DFT results

We ran r²SCAN on Ca$_{12}$Ni$_6$Ga (space group Im$\bar{3}$) and found that its largest local moment is 0.26 μ_B, its magnetic polarization J is 0.06 T, its absolute spin polarisation at the Fermi level is 28 % and its FM stabilisation energy against the most favourable competing order is 44.2 meV per magnetic atom.

We ran r²SCAN on SrCeGa4 (space group P6/mmm) (remark: the magnetic order is undecided) and found that its largest local moment is 0.96 μ_B, its magnetic polarization J is 0.00 T, its absolute spin polarisation at the Fermi level is 0.0 % and its FM stabilisation energy against the most favourable competing order is -3 meV per magnetic atom.